Hg8Cd7TiTe8S8 (P1) by r2SCANh -> ρ_calc 6.44 g/cm³, energy relative to competing phases 133 meV per atom